DFT results

Within the Bethe-Salpeter equation (on r2SCAN's bands), thortveitite-type magnesium diarsenate is found to have a total oscillator strength density of the lowest-lying bright exciton of 1.28 per nm³, a first bright exciton's oscillator strength in its most strongly absorbed polarisation of 3.8 per nm³, a lowest singlet exciton binding energy from the Bethe–Salpeter equation of 0.747 eV, an energy offset ΔE of the lowest optically bright exciton from the lowest singlet state of 0.000 meV and a splitting between the lowest singlet and the first non-dark singlet of 0.000 meV.

CaAl4O7 (space group C2/c) was studied in the Bethe-Salpeter equation (on r2SCAN's bands), where its total oscillator strength density of the lowest-lying bright exciton equals 0.34 per nm³, its singlet–triplet exchange splitting of the lowest exciton equals 52.2 meV, its first bright exciton's oscillator strength in its most strongly absorbed polarisation equals 1.0 per nm³, its lowest singlet exciton binding energy from the Bethe–Salpeter equation equals 0.695 eV, its energy offset ΔE of the lowest optically bright exciton from the lowest singlet state equals 0.000 meV and its splitting between the lowest singlet and the first non-dark singlet equals 0.000 meV.